Computed values

Formula & Symmetry & Case & Functional & Result \\
\hline
CaBaTi2O6 & Pmm2 & - & DFT (PBEsol) & formation enthalpy -3.2 eV/atom \\
zirconium molybdenum nitride ZrMo$_{5}$N$_{6}$ & C2/m, #12 & keeping the ZrTi$_{5}$N$_{6}$ lattice & DFT (PBE) & average nearest-neighbor distance ⟨d$_{NN}$⟩ 2.083 Å; mean distance d$_{avg}$ of the 6 nearest atoms from the Mo site 2.170 Å \\
europium iridium phosphide EuIr$_{2}$P$_{2}$ & P3$_{2}$21, #154 & - & PBE+U & magnetic moment per atom 1.4 Bohr magnetons per atom \\
Sn$_{2}$Pb$_{2}$I$_{7}$Br & - & nanosheet, both in-plane lattice constants changed by +4% & DFT (PBEsol) & strain energy per atom 10.59 meV per atom; mean in-plane 2D stress (positive = tensile) 0.664 N/m \\